Pb replacing Sb (site 3 of 3) in La₄Ni₃Sb₈ [Fmm2] (1 in 16) was studied in rev-vdW-DF2 (remark: doubtful: it includes the strain energy of another functional's geometry), where its substitutional energy equals 1.03 eV.
Sr substituting for Ca in CaSnO3 [R-3] (1 in 6) was studied in r2SCAN-L (remark: doubtful: it includes the strain energy of another functional's geometry), where its substitutional energy equals 0.43 eV.
Within optB88-vdW, Bi substituting for Se (site 1 of 3) in Pt5S5Se3Te2 [P3m1] (1 in 9) (remark: doubtful: it includes the strain energy of another functional's geometry) is found to have a substitutional energy of 0.46 eV.
Within r2SCAN meta-GGA, Ta substituting for Nb in K3ZrNb2O9 [P-3m1] (1 in 6) (remark: doubtful: two programs disagree under PBEsol) is found to have a substitutional energy of -0.79 eV.
Within r2SCAN meta-GGA, O replacing N (site 2 of 3) in In₆N₃PAs₂ [Cm] (1 in 9) (remark: doubtful) is found to have a substitutional energy of -2.53 eV.
Sn substituting for Si in MgLaRhSi2 [I-4m2] (1 in 10) was studied in DFT (PBEsol), where its substitutional energy equals 0.59 eV.
Tl substituting for Ga in Hf4ZnGa [P4/mcc] (1 in 4) was studied in DFT (PBEsol), where its substitutional energy equals 1.81 eV.
S replacing Se (site 1 of 3) in monoclinic As₂Se₃ (1 in 24) was studied in DFT-LDA (remark: doubtful: it relaxed to a cell whose proportions differ from the given one's by over 8%), where its substitutional energy equals -0.28 eV.
Within r2SCAN meta-GGA, Ca substituting for Sr in SrP4 [P-1] (1 in 6) is found to have a substitutional energy of -0.01 eV.
Ni replacing Ir in La₂IrPd [Fm3̄m] (1 in 8) was studied in r2SCAN meta-GGA, where its substitutional energy equals 1.11 eV.
Within PET-OMAD-S (machine-learned potential), Pb replacing Sn (6-fold site) in AgIn₃Sn₂S₈ [R3m] (1 in 4) is found to have a substitutional energy of 0.11 eV.
P substituting for S in CsYbS2 [P63/mmc] (1 in 16) was studied in DFT (PBEsol), where its substitutional energy equals 2.63 eV.
Ni replacing Mn in Mg₃MnO₄ [Cmmm] (1 in 8) was studied in N12 (remark: doubtful: it includes the strain energy of another functional's geometry), where its substitutional energy equals 0.90 eV.
Within MACE-MPA-0 (machine-learned potential), Sb replacing Pd in PdAl₂ [Fm3̄m] (1 in 16) is found to have a substitutional energy of 1.96 eV.
S substituting for O (1-fold site) in BaTiV2O8 [P-3m1] (1 in 24) was studied in DFT (PBEsol), where its substitutional energy equals 2.17 eV.
Within HSE06 hybrid DFT, Ga substituting for Si (8-fold site) in LaRh6Si4 [P-6m2] (1 in 12) is found to have a substitutional energy of 0.74 eV.